Computed values

Task: estimate the r²SCAN+rVV10 result for KGe3AsP2 (Pmc21, orthorhombic).
Answer: bulk modulus B_0 28 GPa